{"formula": "SrZn2N2", "sg": "P-3m1", "case": "electrons", "xc": "HSE06 with spin–orbit coupling", "thermoelectric power (TEP) at 300 K with doping of 1e+18 per cubic centimetre [uV/K]": -263, "thermoelectric power (TEP) at 300 K with doping of 1e+19 per cubic centimetre [uV/K]": -100, "thermoelectric power (TEP) at 300 K with doping of 1e+20 per cubic centimetre [uV/K]": -27}
{"formula": "1T-SnSeS", "case": "p-type transport", "xc": "r²SCAN with spin–orbit coupling", "remark": "The undoped crystal's own electrons and holes change the coefficient by 10 μV/K or more up to 10¹⁸ per cm³ at 900 K, and the second set's often at heavier doping and lower temperature too. Those values hang on the gap, and on giving electrons and holes the same relaxation time. r2SCAN usually makes a gap too narrow. HSE06 gives these bands a gap of 1.48 eV", "thermoelectric power (TEP) at 300 K with doping of 1e+18 per cubic centimetre [uV/K]": 569, "thermoelectric power (TEP) at 300 K with doping of 1e+19 per cubic centimetre [uV/K]": 375, "thermoelectric power (TEP) at 300 K with doping of 1e+20 per cubic centimetre [uV/K]": 210, "thermoelectric power (TEP) at 300 K with doping of 1e+21 per cubic centimetre [uV/K]": 89}